Simulation summary

trigonal HfZrTiS₆ (P3m1) / r2SCAN / calculated density: 5.097 g/cm^3 / mean nearest-neighbour distance: 2.507 Å / a-axis lattice constant: 4.661 Å / cell parameter along the c axis: 8.828 Å / average distance from the S site to its first coordination shell: 2.853 Å
tetragonal ZrFe₄Al₈ (I4/mmm), AFM, alternating (101) planes / PBEsol / calculated density: 4.982 g/cm^3 / mean nearest-neighbour distance: 2.524 Å